DFT results

RhCuZn₆ (space group No. 25) | r²SCAN | resistivity times mean free path along worst axis 18.4 ×10⁻¹⁶ Ω m²
CaAg₄Al₈ (space group No. 139) | r²SCAN | resistivity times mean free path along worst axis 20.6 ×10⁻¹⁶ Ω m²